crystal; space group; case; functional; remark; result
zinc-blende GaAs; #216; diffusion of interstitial Mn, q = +2, unpaired electrons: 5; r²SCAN; -; migration barrier (in all three dimensions) 0.70 eV
TaTl3S4; #217; diffusion of interstitial S, path: the easiest; r2SCAN+rVV10 on a learned potential's paths; -; migration barrier 0.47 eV
chalcopyrite MgGeP2; -; diffusion of interstitial Mg, ion charge: 2, path: the easiest; r2SCAN on a learned potential's paths; -; migration barrier 0.52 eV
hexagonal BN; -; diffusion of interstitial Ni, q = 0; r²SCAN; this method missed its lab check; migration barrier (within the (0 0 1) plane) 0.03 eV
polar orthorhombic HfO2; #29; migration of the Sr_Hf–v_Hf pair, q = -6; HSE06; -; "migration barrier (along [0 0 1]) 2.84 eV; top of the highest hop in which the guest moves 2.84 eV"
Ru2SrO6; #162; Sr vacancy (v_Sr) diffusion, ion charge: 2, path: the easiest; HSE06 on a learned potential's paths; -; migration barrier 2.22 eV
α-quartz SiO2; #154; diffusion of interstitial Pd, q = 0; HSE06; -; migration barrier (along [0 0 1]) 0.09 eV
zinc-blende BAs; -; migration of the Ge_B–v_B pair, q = -2; HSE06; this method missed its lab check; migration barrier (in all three dimensions) 3.91 eV
bulk 2H-MoS2; #194; diffusion of interstitial Zn, q = +2; HSE06; -; migration barrier (within the (0 0 1) plane) 0.44 eV
4H-SiC; -; diffusion of interstitial Mn, q = +2, unpaired electrons: 5; HSE06; this method missed its lab check; migration barrier (within the (0 0 1) plane) 2.20 eV
zinc-blende ZnSe; -; migration of the Al_Zn–v_Zn pair, q = -1; r²SCAN; this method missed its lab check; migration barrier (in all three dimensions) 1.54 eV
θ-Al2O3; -; diffusion of interstitial Cu, q = +1; RPA+ on r2SCAN's orbitals; this method missed its lab check; migration barrier (along [0 1 0]) 0.04 eV
wurtzite BeO; #186; diffusion of interstitial Na, q = +1; HSE06; -; migration barrier (within the (0 0 1) plane) 0.57 eV
wurtzite GaN; -; diffusion of interstitial Al, q = +1; CCSD(T) embedded in RPA+; this method missed its lab check; migration barrier (within the (0 0 1) plane) 1.49 eV
rock-salt MgO; -; migration of the In_Mg–v_Mg pair, q = -1; r²SCAN; this method missed its lab check; migration barrier (in all three dimensions) 2.27 eV
wurtzite AlN; -; diffusion of interstitial Mn, q = +2, unpaired electrons: 5; RPA+ on r2SCAN's orbitals; this method missed its lab check; migration barrier (within the (0 0 1) plane) 1.31 eV
zinc-blende AlAs; #216; diffusion of interstitial Cl, q = +1; r²SCAN; -; migration barrier (in all three dimensions) 1.29 eV
PdTmAs; #62; diffusion of interstitial As, path: the easiest; r2SCAN on a learned potential's paths; -; migration barrier 1.12 eV
CuSrSbOSe2; #11; Cu vacancy (v_Cu) diffusion, ion charge: 1, path: the easiest; HSE06 on a learned potential's paths; -; migration barrier 0.34 eV
tetragonal TiSrO3; -; diffusion of interstitial Co, q = +2, unpaired electrons: 1; HSE06; "The search reached its limit of time before it had tried every likely hop, so a lower path is likelier than usual; If the spin changes on the way, to 3 unpaired electrons, the barrier in r2SCAN could be as low as 1.56 eV; If the spin changes on the way, to 3 unpaired electrons, the barrier in HSE06 could be as low as 1.48 eV; this method missed its lab check"; migration barrier (in all three dimensions) 1.92 eV
β-Si3N4; -; diffusion of interstitial K, q = +1; CCSD(T) embedded in RPA+; this method missed its lab check; migration barrier (along [0 0 1]) 0.10 eV
ordered crystalline ZnGaInO4; -; diffusion of interstitial As, q = +3; CCSD(T) embedded in RPA+; this method missed its lab check; migration barrier (along [0 1 0]) 1.49 eV
monoclinic ZrO2; -; migration of the Al_Zr–v_Zr pair, q = -5; RPA+ on r2SCAN's orbitals; "The guest and the vacancy have formal charges of one sign, so they may repel, and be kept together only by the definition; this method missed its lab check"; migration barrier (along [0 0 1]) 1.86 eV
fcc Ir; #225; migration of the Cu_Ir–v_Ir pair; r²SCAN; -; "migration barrier (in all three dimensions) 2.29 eV; top of the highest hop in which the guest moves 0.78 eV; activation energy of diffusion 3.96 eV; vacancy formation energy 1.58 eV; solute-vacancy binding energy (positive if they attract) -0.08 eV"
hexagonal Mn3Ge; #194; Mn vacancy (v_Mn) diffusion, path: the easiest; r2SCAN on a learned potential's paths; -; migration barrier 0.71 eV
Al2SrBa2P4; #12; diffusion of interstitial P, path: the easiest; r2SCAN+rVV10 on a learned potential's paths; -; migration barrier 0.55 eV
Si; -; Sn migration by the vacancy mechanism, diamond-cubic, on Si's site, paired with a vacancy of Si, charge 0; RPA+ on r2SCAN's orbitals; "In r2SCAN, at the lowest form, the triplet lies only +0.04 eV from the closed shell before it relaxes, and it has a path only in the smaller cell; this method missed its lab check"; migration barrier (in all three dimensions) 1.55 eV
zinc-blende GaP; #216; diffusion of interstitial Au, q = +1; r²SCAN; -; migration barrier (in all three dimensions) 0.51 eV
Ni2CaP2; #139; diffusion of interstitial Ca, path: the easiest; r2SCAN on a learned potential's paths; -; migration barrier 0.17 eV
CdTe; -; In migration by the vacancy mechanism, zinc-blende, on Cd's site, paired with a vacancy of Cd, charge -1; r²SCAN; this method missed its lab check; migration barrier (in all three dimensions) 1.29 eV
ZnBa2O3; #15; O vacancy (v_O) diffusion, ion charge: -2, path: the easiest; r2SCAN on a learned potential's paths; -; migration barrier 0.56 eV
rhombohedral TaLiO3; #161; diffusion of interstitial Mn, q = +3, unpaired electrons: 4; HSE06; -; migration barrier (within the (0 0 1) plane) 1.73 eV